DFT results

Q: What does DD-PBE0 on HSE06 geometries give for the V_N–V_Al complex in AlN (charge -1, spin 1/2, about Cs symmetry, nucleus: Al with 4 N at 1.87 to 1.93 Å, 5.05 Å from the atom with the most spin, mean of 2 alike) (remark: the isotropic part lacks core polarization)?
A: The isotropic hyperfine parameter a for ²⁷Al is 6.38 MHz and the axial part b of the aluminum-27 hyperfine interaction (A∥ = A_iso + 2b) is 0.79 MHz.

Task: estimate the r²SCAN on HSE06 geometries result for In on Al's site in α-Al2O3 in R-3c (charge -1, spin 1/2, about C3 symmetry, nucleus: Al with 6 O at 1.82 to 1.99 Å, 3.74 Å from the atom with the most spin, mean of 3 alike) (remark: this charge is never the stable one; the isotropic part lacks core polarization).
Answer: isotropic hyperfine parameter a for ²⁷Al 6.70 MHz and axial part b of the aluminum-27 hyperfine interaction (A∥ = A_iso + 2b) 0.21 MHz